First-principles data

## tetragonal ZrMn₂P₂ [No. 139]
optB88-vdW results
remark: doubtful: it includes the strain energy of another functional's geometry
heat of formation: -0.81 eV per atom

## tetragonal ZnCdSi₂As₄ [No. 82]
r2SCANh results
atomic volume: 22.5 Å^3/atom

## tetragonal MnCu₅As [No. 123], at 5 GPa
r2SCAN meta-GGA results
volumetric strain: -3.713 %

## PdS2O5 [C2/c]
GW (G₀W₀@PBEsol) results
calculated bandgap energy: 2.42 eV